ScHI2 (#160) by GGA-PBEsol -> reciprocal of the direction-averaged inverse hole effective mass 1.211 mₑ